Crystal; Symmetry; Functional; Remark; Bulk modulus [GPa]
PtTa2S4Se2; C2/m; rVV10; -; 45
Sn₃InIr₂Ca₂; Cm; PET-OMat-S (machine-learned potential); -; 72
ordered Sr₀.₅Ca₂.₅Zn₂Ga; P3m1; MACE-MPA-0 (machine-learned potential); -; 30
TaPd2; Fmmm; DFT-PBEsol; doubtful: it relaxed to a cell whose proportions differ from the given one's by over 8%; 232